DFT results

1. VPO5, neutral V-on-P antisite in a sheet, 28-atom cell: PBEsol+U E_vac − E_CBM 5.61 eV